Calculated properties

| Crystal | Space group | Functional | Result |
|---|---|---|---|
| Ba2CoF6 | I4/mmm | r2SCAN+U | electron density of states mass 34 m_e; effective density of conduction states at 300 K 4.9e+21 per cm³; distance to the next conduction band of its spin 0.96 eV; hole mass 36 m_e; hole density of states mass 17 m_e; effective density of valence states at 300 K 1.7e+21 per cm³ |
| C2H9N4O4PS | P-1, No. 2 | r2SCAN+rVV10 | electron density of states mass 8.5 m_e; effective density of conduction states at 300 K 6.3e+20 per cm³; distance to the next conduction band 0.16 eV; hole mass 6.7 m_e; hole density of states mass 6.4 m_e; effective density of valence states at 300 K 4e+20 per cm³ |
| NaAg2UCl8 | P-1, No. 2 | r2SCAN+U | electron density of states mass 5.4 m_e; effective density of conduction states at 300 K 3.2e+20 per cm³; distance to the next conduction band of its spin 0.00 eV; distance to the conduction bottom of the other spin 0.53 eV; hole mass 36 m_e; hole density of states mass 14 m_e |
| Li2MgGeCl6 | R3, No. 146 | DFT-r2SCAN | electron density of states mass 4.5 m_e; effective density of conduction states at 300 K 2.4e+20 per cm³; distance to the next conduction band 0.22 eV; hole mass 6.6 m_e; hole density of states mass 16 m_e; effective density of valence states at 300 K 1.6e+21 per cm³ |
| C10H8O4 | C2/c, No. 15 | r2SCAN+rVV10 | electron density of states mass 4.4 m_e; effective density of conduction states at 300 K 2.3e+20 per cm³; distance to the next conduction band 0.14 eV; hole mass 4.4 m_e; hole density of states mass 7.1 m_e; effective density of valence states at 300 K 4.8e+20 per cm³ |
| KCaBO3 | C2/m, No. 12 | DFT-r2SCAN | electron density of states mass 0.62 m_e; effective density of conduction states at 300 K 1.2e+19 per cm³; distance to the next conduction band 2.11 eV; hole mass 7.4 m_e; hole density of states mass 12 m_e; effective density of valence states at 300 K 9.9e+20 per cm³ |
| Tl2AgNp3O12 | R-3m, No. 166 | DFT-r2SCAN | electron density of states mass 18 m_e; effective density of conduction states at 300 K 2e+21 per cm³; distance to the next conduction band 0.01 eV; hole mass 3.6 m_e; hole density of states mass 4.8 m_e; effective density of valence states at 300 K 2.7e+20 per cm³ |
| C18H24CuN12O10V2 | P-1, No. 2 | r2SCAN+rVV10 | electron density of states mass 14 m_e; effective density of conduction states at 300 K 1.3e+21 per cm³; distance to the next conduction band of its spin 0.93 eV; distance to the conduction bottom of the other spin 0.94 eV; hole mass 31 m_e; hole density of states mass 7.0 m_e |
| K3TcO3 | Cmcm, No. 63 | DFT-r2SCAN | electron density of states mass 9.4 m_e; effective density of conduction states at 300 K 7.3e+20 per cm³; distance to the next conduction band of its spin 0.13 eV; hole mass 33 m_e; hole density of states mass 18 m_e; effective density of valence states at 300 K 1.9e+21 per cm³ |
| C16H8Br2F4N2 | P-1, No. 2 | r2SCAN+rVV10 | electron density of states mass 8.0 m_e; effective density of conduction states at 300 K 5.7e+20 per cm³; distance to the next conduction band 0.40 eV; hole mass 3.8 m_e; hole density of states mass 5.3 m_e; effective density of valence states at 300 K 3.1e+20 per cm³ |
| K2TlF3 | C2/m, No. 12 | DFT-r2SCAN | electron density of states mass 1.9 m_e; effective density of conduction states at 300 K 6.4e+19 per cm³; distance to the next conduction band 1.11 eV; hole mass 3.9 m_e; hole density of states mass 6.3 m_e; effective density of valence states at 300 K 3.9e+20 per cm³ |
| C16H19OP | Pc, No. 7 | r2SCAN+rVV10 | electron density of states mass 2.8 m_e; effective density of conduction states at 300 K 1.2e+20 per cm³; distance to the next conduction band 0.17 eV; hole mass 12 m_e; hole density of states mass 8.0 m_e; effective density of valence states at 300 K 5.6e+20 per cm³ |